DFT results

PBEsol+SOC gives Tm in Fm-3m a magnetization M of 0.92 μB per atom. When Tm (phase not stated) is measured, the saturation moment per atom is 7.14 μB (near 0 K).
PET-OMat-S (machine-learned potential) gives the V_{Sc}^0 defect in Sc2Ru3In in #65 (24-atom cell, chemical potentials of the pure elements) a defect formation energy of 3.84 eV.
r2SCAN predicts that the (11-20) surface of BaRh2Zn in R3m (8.7 Å film) has a D(E) averaged from about 0.2 eV below to about 0.2 eV above E_F of 0.961 states/eV per atom.
HSE06 predicts that S substituting for O (next to 2 Sc and 1 W) in Sc2WBiO8 in Cmmm (1 in 16) has an energy of substitution of 4.04 eV.
rSCAN gives the (110) facet of Al2GeS in #122 (9.9 Å thick) an ionisation energy of 5.23 eV.
PBEsol predicts that the Ba_{K} defect in FrKCl2 in #166 (1 of 7 replaced) has an energy of substitution of 0.31 eV.
OFR2 predicts that the Ti_{Ta} defect in Ta2VO6 in #136 (1 of 8 replaced) (remark: not the ground state) has a calculated energy gap between occupied and unoccupied states of 0.000 eV.
PET-OMAD-S+D3(BJ) (machine-learned potential) predicts that the (11-20) surface of ZnAlAsS in R3m (7.8 Å film) has a surface formation energy of 0.87 J/m2.
HSE06 gives the (111) facet of Mg2RuH6 in #225 (7.6 Å thick) a film thickness (nucleus to nucleus) of 5.889 Å and a shortest nearest-neighbor distance of 1.671 Å.
LDA gives Al3BN2P2 in #156 a D(E) averaged from about 0.4 eV below to about 0.4 eV above E_F of 0.073 states/eV per atom.
r2SCAN predicts that the (11-20) facet of MgZnGa in #187 (13.0 Å thick) has a D(E) averaged from about 0.2 eV below to about 0.2 eV above E_F of 0.358 states/eV per atom.
HSE06 predicts that the (110) facet of RuPtNiAl3 in #99 (6.4 Å thick) (remark: doubtful) has a D(E) averaged from about 0.2 eV below to about 0.2 eV above E_F of 0.221 states/eV per atom.